| Crystal | System | Theory | Remark | Result |
|---|---|---|---|---|
| cyclo[CCCCHCH] surface species on ruthenium (101̄5) | - | rev-vdW-DF2 | - | shortest C-Ru distance (adsorbate C, surface Ru) 2.02 Å; max. C-C bond length (adsorbate) 1.52 Å; d_C–H of the adsorbed species 1.09 Å |
| cyclo[CH(SiCl3)CHCHCHCH] adsorbed on Ru/Si-terminated CsCl-type RuSi(110) | - | rev-vdW-DF2 | - | shortest C-Ru distance (adsorbate C, surface Ru) 2.29 Å; d_Cl–Si of the adsorbed species 2.05 Å; d_Si–C of the adsorbed species 1.89 Å; max. C-C bond length (adsorbate) 1.52 Å |
| RuCp2 adsorbed on bare RuAl(110) | coverage 1.00 × 10¹⁴ cm⁻², molecular state | r²SCAN+rVV10 | at best metastable, as a reacted form is lower in r2SCAN+rVV10 | shortest adsorbate–surface C–Ru distance 2.46 Å; maximum change in C–H bond length upon adsorption 0.032 Å; maximum change in Ru–C bond length upon adsorption 0.025 Å; largest change in carbon-carbon bond length on adsorption 0.021 Å |